orthorhombic perovskite BaZrS3 by r2SCAN -> ΔHf -2.14 eV atom⁻¹
ScPdSn (P-62c) by r2SCAN -> ΔHf -0.88 eV atom⁻¹
Cu2HgSnTeS3 (Cm) by HSE06 -> ΔHf -0.35 eV atom⁻¹
Sc3UN4 (I4/mmm) by r2SCAN -> ΔHf -1.97 eV atom⁻¹
ordered Sc0.5Ga0.5N (Pna21) by HSE06 -> ΔHf -1.13 eV atom⁻¹
Y6NbO12 (R-3) by r2SCAN -> ΔHf -3.61 eV atom⁻¹
Mg31AuC48 (Cm) by r2SCAN -> ΔHf 0.15 eV atom⁻¹
ScMg5 (Cmmm) by r2SCAN -> ΔHf -0.01 eV atom⁻¹